Simulation summary

crystal, space group, theory, unscreened Drude plasma frequency ħω_p [eV], smallest eigenvalue of the unscreened plasma frequency tensor [eV], Q_LSP (−ε′/ε″) at 633 nm, percentage of solar radiation absorbed by an opaque slab [%], daylight transmission at 10 nm thickness [%], hyperbolic spectral bandwidth Δ(ħω) [eV]
PtAg₆Au₅, Immm, r2SCAN, 7.11, 6.90, 1.5, 24, 42, 0.00